First-principles data

[DFT-r2SCAN] YbCdPb (#189): closest Cd–Pb contact distance = 2.96 Å, closest Yb–Pb contact distance = 3.28 Å
[r²SCAN+rVV10] C10H9ClO3 (#2): calculated band gap = 2.34 eV
[DFT-r2SCAN] CaAuCd (Pnma): elastic stiffness C11 = 82.5 GPa, elastic stiffness C12 = 49.8 GPa, elastic stiffness C13 = 39.7 GPa, elastic stiffness C22 = 79.1 GPa, elastic stiffness C23 = 55.8 GPa, elastic stiffness C33 = 100 GPa
[DFT-r2SCAN] SrAcON (#123): Fermi-level DOS including spin-orbit effects = 0.009 per eV per atom
[DFT-HSE06] C13H9IN2O2 (P-1): calculated smallest direct gap = 2.78 eV, calculated E_g^SOC = 2.72 eV, calculated direct band gap with SOC = 2.72 eV
[DFT-r2SCAN] TlLaCr2O8 (#126): mean Bader atomic volume of thallium = 30.3 Å³, mean Bader atomic volume of lanthanum = 18.0 Å³, mean Bader atomic volume of chromium = 7.0 Å³, mean Bader atomic volume of oxygen = 15.2 Å³
[r²SCAN+rVV10] PbLu2Se4 (Pnma): n-type DOS effective mass = 1.1 mₑ, N_c at 300 K = 3e+19 per cm³, energy separation to the next conduction band = 0.00 eV, m_h = 0.92 mₑ, density of states effective mass of holes = 0.98 mₑ, 300 K effective density of valence-band states N_V = 2.4e+19 per cm³
[DFT-r2SCAN] La9ScMg2 (P4/mmm): shear modulus μ = 19.0 GPa, Young modulus = 46.5 GPa, lateral contraction ratio ν = 0.22, crystal density = 5.49 g cm⁻³, hydrostatic bulk modulus = 27.9 GPa, A_U = 0.27
[r²SCAN+rVV10] C6H15Cl2N (P-1): energy above the convex hull = 95 meV per atom, cohesive energy per atom = 3.97 eV/atom, crystal density = 1.32 g cm⁻³
[DFT-r2SCAN] Sr4HfN4 (#2): elastic stiffness C24 = 8.4 GPa, elastic stiffness C25 = -3.4 GPa, elastic stiffness C26 = -1.4 GPa, elastic stiffness C34 = 9.4 GPa, elastic stiffness C35 = -12.5 GPa, elastic stiffness C36 = 6.4 GPa
[DFT-r2SCAN] Ti2PdPt (#65): Ti-3d N(E_F) per eV per Ti atom = 1.01, Pd-4d N(E_F) per eV per Pd atom = 0.24, Pt-5d N(E_F) per eV per Pt atom = 0.23
[DFT-r2SCAN] ordered SrIn0.5Ga0.5 (#11): d(log moment)/d(log volume) = 0.86, hydrostatic bulk modulus = 28.8 GPa
[DFT-r2SCAN] Cs4KPu3O12 (#71): 300 K effective density of valence-band states N_V = 2.8e+20 per cm³, spacing between the uppermost valence band and the next one of like spin = 0.01 eV, absolute energy difference between the majority- and minority-spin VBMs = 0.83 eV
[r²SCAN+rVV10] C12H30N2O14 (#2): bulk modulus divided by modulus of rigidity = 2.29, longitudinal wave velocity = 3.59 km s⁻¹, transverse elastic wave velocity v_t = 1.89 km s⁻¹, average elastic wave velocity v_m = 2.11 km s⁻¹, Debye temperature = 313 K, κ_ph,min = 1.0 W m⁻¹ K⁻¹
[r²SCAN shifted to the HSE06 gap with spin–orbit coupling] Ca4Bi2O (P21/m): calculated E_onset − E_g = 0.00 eV, direct absorption onset at α = 10 μm⁻¹ = 1.62 eV, α_direct at λ = 589 nm = 23 per μm, ideal solar cell efficiency η (thickness L = 0.5 μm, direct absorption) = 1.2 %
[r²SCAN+rVV10] NaBiIn2Br6 (#14): volume = 32.2 A^3/atom
[DFT-r2SCAN] SrBi(CO3)2 (#15): mean Bader atomic volume of strontium = 15.9 Å³, mean Bader atomic volume of bismuth = 24.1 Å³, mean Bader atomic volume of carbon = 3.0 Å³, mean Bader atomic volume of oxygen = 14.7 Å³
[r²SCAN+rVV10] C2H10N2S4W (P212121): C 2p orbital occupancy per atom = 2.9, centroid of the occupied C 2p PDOS (E_VBM = 0) = -6.18 eV, S 3p orbital occupancy per atom = 4.6, centroid of the occupied S 3p PDOS (E_VBM = 0) = -1.67 eV
[DFT-r2SCAN] Y3Co8Cu (#160): E_f = -0.04 eV/atom
[DFT-r2SCAN] Rh6IrZn (#123): elastic stiffness C11 = 413 GPa, elastic stiffness C12 = 193 GPa, elastic stiffness C13 = 194 GPa, elastic stiffness C33 = 387 GPa, elastic stiffness C44 = 161 GPa, elastic stiffness C66 = 174 GPa
[DFT-r2SCAN] Zr4RuPd (#123): elastic stiffness C11 = 234 GPa, elastic stiffness C12 = 89.0 GPa, elastic stiffness C13 = 104 GPa, elastic stiffness C33 = 168 GPa, elastic stiffness C44 = 63.9 GPa, elastic stiffness C66 = 50.7 GPa
[r²SCAN with spin–orbit coupling] RbKAgP (P21/m): SOC-induced valence-band spin splitting = 0.00 meV, α (VB spin splitting) = 0.00 eV Å, magnitude of the conduction-band spin splitting = 0.00 meV, linear spin-splitting coefficient of the conduction band = 0.00 eV Å
[DFT-r2SCAN] AgGa6 (#123): absorptive part of the interband relative permittivity at 3 eV = 9.4, absorptive part of the interband relative permittivity at 5 eV = 2.6
[DFT-r2SCAN] HfZr8Co2 (#2): magnetic moment per atom = 0.00 Bohr magnetons per atom
[DFT-r2SCAN] ZrRu6Al5 (Immm): absorptive part of the interband relative permittivity at 3 eV = 12, absorptive part of the interband relative permittivity at 5 eV = 9.2
[r²SCAN+rVV10 shifted to the HSE06 gap] C16H17ClN2O3 (#2): direct absorption onset at α = 1 μm⁻¹ = 3.09 eV, calculated E_onset − E_g = 0.14 eV, direct absorption onset at α = 10 μm⁻¹ = 3.48 eV, α_direct at λ = 589 nm = 0.00 per μm, ideal solar cell efficiency η (thickness L = 0.5 μm, direct absorption) = 2.7 %
[r²SCAN+rVV10] C7H6S5 (P-1): conduction-band effective mass = 2.00 mₑ
[DFT-r2SCAN] ZnMnSe2 (#156): max. atomic-sphere spin moment m_s = 4.24 Bohr magnetons
[r²SCAN+rVV10] ordered In0.5Al0.5Se (#140): absorptive part of the interband relative permittivity at 0.5 eV = 14, absorptive part of the interband relative permittivity at 0.75 eV = 8.2, absorptive part of the interband relative permittivity at 1 eV = 5.1, absorptive part of the interband relative permittivity at 1.25 eV = 3.8, absorptive part of the interband relative permittivity at 1.5 eV = 3.1, absorptive part of the interband relative permittivity at 2 eV = 2.7
[r²SCAN shifted to the HSE06 gap] TlAgSnF6 (P312): direct absorption onset at α = 1 μm⁻¹ = 5.27 eV, calculated E_onset − E_g = 0.63 eV, direct absorption onset at α = 10 μm⁻¹ = 6.50 eV, α_direct at λ = 589 nm = 0.00 per μm, ideal solar cell efficiency η (thickness L = 0.5 μm, direct absorption) = 0.0 %
[r²SCAN+rVV10] Tl2ThI2Br4 (#12): calculated smallest direct gap = 3.76 eV, calculated E_g^SOC = 3.34 eV
[DFT-r2SCAN] LiAg3Ru2O6 (#12): elastic stiffness C44 = 13.4 GPa, elastic stiffness C55 = 13.9 GPa, elastic stiffness C66 = 53.2 GPa, elastic stiffness C15 = 5.4 GPa, elastic stiffness C25 = -4.2 GPa, elastic stiffness C35 = 1.0 GPa